Calculated properties

According to r2SCAN+rVV10, V_Ge× in NbWGeSi₃ in P4mm, no. 99 (periodic cell with 24 atoms) has a density of states N(E) averaged over approximately EF ± 0.4 eV of 0.407 states/eV per atom.
According to r2SCAN+SOC, Sr₂Ca₂Pt₂Pd in R3m, no. 160 has a density of states N(E) averaged over approximately EF ± 0.4 eV of 0.298 states/eV per atom and an alloy formation enthalpy from the R3̄m parent compounds Ca₄Pt₂Pd and Sr₄Pt₂Pd of 23.69 meV atom⁻¹.
According to HSEsol, a neutral H interstitial in Ti3NTe in Cmcm (30-atom cell) has a density of states N(E) averaged over approximately EF ± 0.4 eV of 0.499 states/eV per atom.
According to r²SCAN, V_Cu× (14-fold site) in Ti₄TaRu₃Cu₂ in Cm, no. 8 (periodic cell with 30 atoms) has a density of states N(E) averaged over approximately EF ± 0.4 eV of 0.652 states/eV per atom.
According to WC, Y3Ru4Sb in C2/m has a density of states N(E) averaged over approximately EF ± 0.4 eV of 0.626 states/eV per atom.
At the r2SCAN+rVV10 level, a neutral Fe vacancy (site 2 of 2) in LaFe2Si in R3m (32-atom cell) shows a density of states N(E) averaged over approximately EF ± 0.4 eV of 0.719 states/eV per atom, a spin polarization around the Fermi energy of -27.30 % and a highest spin moment of any atom of 2.617 μ_B.
At the r2SCAN-L level, Hf_Sc in ScAu₂AgGa₂ in P3̄m1, no. 164 (sublattice concentration 1/6) shows a density of states N(E) averaged over approximately EF ± 0.4 eV of 0.460 states/eV per atom.
According to GGA-PBEsol, Au_Ni in WRu₂Ni in P4/mmm, no. 123 (sublattice concentration 1/8) has a density of states N(E) averaged over approximately EF ± 0.4 eV of 0.728 states/eV per atom.
According to SOGGA, O_N (site 1 of 3) in Nb₃WCN₃ in P3m1, no. 156 (sublattice concentration 1/12) has a density of states N(E) averaged over approximately EF ± 0.4 eV of 0.119 states/eV per atom.
At the r2SCAN+SOC level, La₄BiAs₂Te in P2/m, no. 10 shows a density of states N(E) averaged over approximately EF ± 0.4 eV of 0.338 states/eV per atom.
According to GGA-PBEsol, a neutral H interstitial in BaNi4Ga6 in P-6m2 (33-atom cell) has a density of states N(E) averaged over approximately EF ± 0.4 eV of 0.409 states/eV per atom.
At the HSE level, In_Rh× in Ca₂RhIn₃ in R3̄m, no. 166 (periodic cell with 24 atoms) shows a density of states N(E) averaged over approximately EF ± 0.4 eV of 0.374 states/eV per atom.
At the WC level, Pt_Sn in Ti₃Sn in Pm3̄m, no. 221 (25% Pt substitution) shows a density of states N(E) averaged over approximately EF ± 0.4 eV of 1.329 states/eV per atom.
According to TASK, Ga₆N₂As₃Sb in Pmm2, no. 25 has a density of states N(E) averaged over approximately EF ± 0.4 eV of 0.052 states/eV per atom.
According to GGA-PBEsol, HfZrAsP in P-3m1 has a density of states N(E) averaged over approximately EF ± 0.4 eV of 0.258 states/eV per atom.
According to BEEF-vdW, Ta_Nb in LaNb₂Fe₉ in C2/m, no. 12 (sublattice concentration 1/6) has a density of states N(E) averaged over approximately EF ± 0.4 eV of 1.105 states/eV per atom, a spin polarization around the Fermi energy of -18.27 %, a M_tot per cell of 42.98 μ_B and a highest spin moment of any atom of 2.206 μ_B.
At the BEEF-vdW level, Mg_Si in B27 titanium monosilicide (12.5% Mg substitution) shows a density of states N(E) averaged over approximately EF ± 0.4 eV of 0.571 states/eV per atom.
At the r²SCAN level, Ti_Ru× (next to 2 Al and 6 Ti) in Ti₅Ru₆Al in Immm, no. 71 (periodic cell with 24 atoms) shows a density of states N(E) averaged over approximately EF ± 0.4 eV of 0.483 states/eV per atom.
At the r²SCAN level, ScCu₂O₄ in C2/c, no. 15 (remark: doubtful: the cells may differ in a second way, such as a distortion that only some of them made, so their differences needn't come from the stated change) shows a density of states N(E) averaged over approximately EF ± 0.4 eV of 0.254 states/eV per atom.
At the r²SCAN level, V_Si× (next to 3 Mo, 6 Si, 2 Ti and 1 Zr) in ZrTiMo₂Si₄ in Pmm2, no. 25 (periodic cell with 32 atoms) shows a density of states N(E) averaged over approximately EF ± 0.4 eV of 0.678 states/eV per atom.
According to EV93, Ru substituting for Fe (site 3 of 5) in Fe5Co3Pt8 in Pm (1 in 10) has a density of states N(E) averaged over approximately EF ± 0.4 eV of 0.809 states/eV per atom, a spin polarization around the Fermi energy of -40.48 %, a M_tot per cell of 45.63 μ_B and a highest spin moment of any atom of 3.135 μ_B.
At the vdW-DF2 level, Pt₂Cu₃Al₂ in R3m, no. 160 shows a density of states N(E) averaged over approximately EF ± 0.4 eV of 0.411 states/eV per atom.
At the mBEEF level, As_S (site 1 of 6) in LaYb₃S₆ in P2₁/m, no. 11 (sublattice concentration 1/24) shows a density of states N(E) averaged over approximately EF ± 0.4 eV of 0.301 states/eV per atom.
According to TASK, 1T-titanium diselenide in P3̄m1, no. 164 has a density of states N(E) averaged over approximately EF ± 0.4 eV of 0.220 states/eV per atom.
According to r2SCAN+SOC, La_Ca in CaPd₃Au₂ in P6/mmm, no. 191 (sublattice concentration 1/6) has a density of states N(E) averaged over approximately EF ± 0.4 eV of 0.503 states/eV per atom.
At the GGA-PBEsol level, Ti_Nb (site 1 of 2) in NbRh in P2/m, no. 10 (sublattice concentration 1/12) shows a density of states N(E) averaged over approximately EF ± 0.4 eV of 0.889 states/eV per atom.
At the r²SCAN level, Sb substituting for Te (site 1 of 2) in SnTe2 in P63mc (1 in 16) shows a density of states N(E) averaged over approximately EF ± 0.4 eV of 0.450 states/eV per atom.
According to HSE, RuCoCu₄Au₃ in Imm2, no. 44 has a density of states N(E) averaged over approximately EF ± 0.4 eV of 0.302 states/eV per atom, a spin polarization around the Fermi energy of -31.48 % and a highest spin moment of any atom of 2.296 μ_B.
At the LDA level, Teᵢ× in Sc₃Te₄ in Pbam, no. 55 (periodic cell with 28 atoms) shows a density of states N(E) averaged over approximately EF ± 0.4 eV of 0.300 states/eV per atom.
According to GGA-PBEsol, Sn_Al× (4-fold site) in Ba₃Sr₂Al₅Sn in P6̄m2, no. 187 (periodic cell with 33 atoms) has a density of states N(E) averaged over approximately EF ± 0.4 eV of 0.496 states/eV per atom.
At the GGA-PBEsol level, a neutral Ag vacancy (next to 8 Ag, 1 Mg and 3 Y) in MgYAg6 in C2/m (32-atom cell) shows a density of states N(E) averaged over approximately EF ± 0.4 eV of 0.405 states/eV per atom.
According to GGA-PBEsol, Fe_Ge in Hf₄Co₇Ge₆ in Im3̄m, no. 229 (sublattice concentration 1/12) has a density of states N(E) averaged over approximately EF ± 0.4 eV of 0.497 states/eV per atom, a spin polarization around the Fermi energy of 2.17 %, a M_tot per cell of 2.849 μ_B and a highest spin moment of any atom of 2.087 μ_B.